Calculated properties

## HgGaS₂ (I4/mcm), using the InGaS₂ cell parameters
HSE06 results
density of states within about 0.2 eV of the Fermi level: 0.261 states/eV per atom

## Al₅P₂As₃ (C2)
r2SCAN results
lattice constant a: 12.51 Å
lattice constant b: 5.597 Å
lattice constant c: 8.847 Å
density: 3.196 g/cm³
mean distance to the nearest neighbour: 2.401 Å
β of the conventional cell: 135.0 °

## Cd₃ZnSTe₃ (P3m1)
PET-MAD-S 1.6+D3(BJ) (machine-learned potential) results
shear modulus (Hill average): 15.94 GPa
Young's modulus (Hill average): 42.88 GPa
elastic constant C11: 67.81 GPa
elastic constant C12: 36.06 GPa
elastic constant C13: 31.76 GPa
elastic constant C33: 81.88 GPa

## TaW3Mo4 (Pmmm), +1.5% biaxial strain in the (100) plane
EAM (force field) results
lowest optical phonon at the zone centre (negative if imaginary): 89.83 cm⁻¹